Calculated properties

[LDA] orthorhombic MgZnCd2O4 (magnesium zinc cadmium oxide) (Amm2) (remark: doubtful: it includes the strain energy of another functional's geometry): energy of mixing from MgZn3O4 and MgCd3O4 in the Amm2 structure = 3.487 meV/atom
[HSE06] monoclinic MgZn2CdO4 (magnesium zinc cadmium oxide) (Pm) (remark: doubtful: it includes the strain energy of another functional's geometry): energy of mixing from MgZn3O4 and MgCd3O4 in the Amm2 structure = 27.27 meV/atom